Computed values

hybrid DFT (HSE06) run on SiO2 layer on Si0.75Ge0.25(001) strained to match silicon in-plane, Si dangling bond (backed by two Si and one Ge, a model of the Pb1 centre) near the interface, 1.0 Å into the Si0.75Ge0.25 from interface 1, total charge 0, reaction: Si-H + HCl → Si-Cl + H2 (remark: one path at one site in one model; not checked against measurements) finished: initial-state energy relative to the isolated neutral passivated site and gas-phase HCl = 0.87 eV, energy of the transition state with respect to a lone neutral passivated site and a free HCl molecule = 2.05 eV, energy of the final state with respect to the neutral passivated site alone and a free HCl molecule = 1.13 eV, total-energy change from separated reactants to separated products = 0.29 eV
DFT (r2SCAN) run on a Si dangling bond (backed by two N and one O) near the interface of Si4O5N2 on Si(001), 4.1 Å into the amorphous Si4O5N2 from interface 1, total charge 0, reaction: Si-H + HCl → Si-Cl + H2 (remark: one path at one site in one model; not checked against measurements) finished: initial-state energy relative to the isolated neutral passivated site and gas-phase HCl = 0.41 eV, energy of the transition state with respect to a lone neutral passivated site and a free HCl molecule = 1.04 eV, energy of the final state with respect to the neutral passivated site alone and a free HCl molecule = 0.40 eV, total-energy change from separated reactants to separated products = 0.41 eV